{"formula": "thermal ALD of Cu on Cu(111) from Cu(dmap)2, then NH3, then H2", "case": "doses: 10 Pa for 2 s then 100 Pa for 10 s then 100 Pa for 10 s, with 5 s purges, dmap: 1-dimethylamino-2-propoxide", "xc": "a mean-field microkinetic model on rev-vdW-DF2 (worse than guessing on published processes)", "remark": "this model missed its lab check; the precursor already loosens a ligand as it lands; the model has no sink for the precursor's carbon, so any that stays limits growth; unlimited, CVD-like growth from an endless supply of gas", "net Cu growth per cycle (100 °C) [atoms/nm²]": 1000, "net Cu growth per cycle (200 °C) [atoms/nm²]": 14000, "net Cu growth per cycle (300 °C) [atoms/nm²]": 130000, "net Cu growth per cycle (400 °C) [atoms/nm²]": 120000}